DFT results

antiparallel bilayer of MoSi2N4 midway between AbBcBbA BaAcAaB and AbBcBbA CbBaBbC stacking, stacking listed bottom to top, anions in uppercase by r2SCAN+rVV10 (remark: not checked against measurements) → energy relative to AbBcBbA BaAcAaB stacking 32.98 meV per unit cell, interlayer spacing between the facing atomic planes 3.085 Å
an antiparallel bilayer of WSi2N4 with its upper layer shifted 1/6 of the cell's long diagonal from AbBcBbA AcCbCcA stacking, sites lettered from the bottom, anions in capitals, AbBcBbA BaAcAaB is at 1/3 by r2SCAN+rVV10 (remark: not checked against measurements) → energy relative to AbBcBbA BaAcAaB stacking 52.90 meV per unit cell, interlayer spacing between the facing atomic planes 3.223 Å